First-principles data

| compound | space group | case | functional | remark | result |
|---|---|---|---|---|---|
| tetragonal MgCdY6Zn4 | #123 | - | r²SCAN | - | heat of formation -0.36 eV per atom |
| orthorhombic Ti5Ga | #65 | cell parameters taken from Ti5Sn | MACE-MPA-0 (machine-learned potential) | - | arithmetic mean of the Voigt and Reuss shear moduli 30.12 GPa; Young's modulus (Voigt–Reuss–Hill average) 81.21 GPa; ν (Hill average) 0.348; aggregate compressional wave velocity V_P 5.187 km s⁻¹; polycrystalline transverse sound velocity 2.504 km s⁻¹; Debye temperature from elastic constants 320.9 K |
| ScZnGaO4 | R3m | +2.4% biaxial strain in the (0001) plane | PBEsol | - | volume 11.6 Å^3/atom |
| cubic VReFe4 | #216 | (001) in-plane biaxial strain of +2% | r²SCAN | doubtful | net magnetization 1.64 μB/atom |
| orthorhombic Al4B3P7 | #44 | cell parameters taken from Al4B3As7 | TASK | - | directionally averaged hole effective mass (harmonic mean) 0.304 mₑ |
| NaLaZr2O6 | P4/mmm | - | HSE06 | - | calculated band-gap energy 4.67 eV |
| 2H-WTe2 | - | +1.5% [11-20] uniaxial strain | LDA | - | power reflection coefficient at 589 nm 46.96 %; refractive index at 589 nm 4.671; k (589 nm) 1.751; refractive index at 193 nm 1.604; k (193 nm) 1.976 |
| tetragonal Fe4Ni5 | #139 | - | r²SCAN | - | N(E) within ~0.2 eV of E_F 0.872 states/eV per atom; near-E_F spin polarization -68.64 %; highest spin magnetic moment among all atomic sites 3.051 μ_B |